Task: estimate the TASK on r²SCAN+rVV10 geometries result for a shorted capacitor of wurtzite Al0.67Sc0.33N (0001) on Pt(111) and under Nb-ended NbN(111) (8 cation planes thick, ordered alloy with zigzag chains of the rarer cation, fcc Pt and rock-salt NbN strained to fit the film, abrupt single-domain model, polarized toward the top interface) (remark: not checked against measurements; the top electrode is strained by up to 5.0%; a band edge is near the Fermi level in r2SCAN+rVV10, so carriers may spill into the film).
Answer: internal electric field along the film normal (positive along the polarization) -9.0 MV/cm